With r2SCAN, we obtain for the (100) face of Zr₆Co₁₆Zn₇ in Fm3̄m a surface formation energy of 1.9 J m-2.

Calculations on Sr₂OsH₆ in Fm3̄m (temperature: 300) with Boltzmann equation in the hybrid HSE06 yield an average lattice thermal conductivity at 300 K from the Boltzmann transport equation (HSE06) of 12.74 W m⁻¹ K⁻¹, a κL along the lowest-κ direction at 300 K (HSE06, BTE) of 12.74 W m⁻¹ K⁻¹, a max/min LTC anisotropy at 300 K (DFT-HSE06 + BTE) of 1.00, an average phonon linewidth-to-frequency ratio at 300 K from the Boltzmann transport equation with HSE06 of 2.58 % and a wave-like tunneling fraction of κL at 300 K from the Boltzmann transport equation with HSE06 of 1.14 %.

With r²SCAN's bands fitted to HSE06's (with spin-orbit coupling), we obtain for ordered ZnTe₀.₅S₀.₅ in R3m a band-gap energy of the bands employed, from HSE06 with spin-orbit coupling (SOC) of 1.00 eV.

Calculations on Ca2Ru2Al in Immm with r2SCAN yield a bulk modulus K of 86 GPa.

Calculations on the (20-1) surface of Er2O2Te in C2/c with r2SCAN yield a surface formation energy of 0.9 J m-2.

With r²SCAN+rVV10, we obtain for Ta₄N₅ in I4/m a calculated E_gap of 0.0 eV.

With the Bethe-Salpeter equation for an X-ray absorption spectrum (on r²SCAN's bands), we obtain for Ba₂OTe in P4/nmm a BSE absorption cross-section at the first O K-edge peak of 1.58 Mb.

With Boltzmann equation in the hybrid HSE06, with Ba's mass set to 40, we obtain for Ba3(BO3)As in P63/mmc (temperature: 300, mass of: Ba, mass: 40.0) a coherence fraction κC/κL at 300 K (HSE06 phonon BTE, one element's mass changed) of 12.54 %, a proportion of heat-carrying phonon scattering due to 4-phonon interactions at 300 K (Peierls-Boltzmann equation, HSE06 hybrid functional, one element assigned a different mass) of 13.8 %, a Λ50% of κL accumulation (300 K, BTE, HSE06, one element's mass changed) of 12.3 nm, an a-axis lattice thermal conductivity at 300 K (BTE, HSE06, atomic mass of one element modified) of 2.08 W m⁻¹ K⁻¹, a HSE06 phonon thermal conductivity in the b direction at 300 K from Boltzmann transport theory with one element's mass artificially altered of 2.08 W m⁻¹ K⁻¹ and a κ_lat,c (300 K, BTE, HSE06, mass substitution on one element) of 1.65 W m⁻¹ K⁻¹.